DFT results

r²SCAN gives a dilute Ru impurity in bcc wolfram a heat of solution of Ru on W's site of 0.96 eV, a heat of solution of Ru on W's site at saturation of 1.02 eV and a change of volume by one atom of Ru on W's site of -1.9 Å³.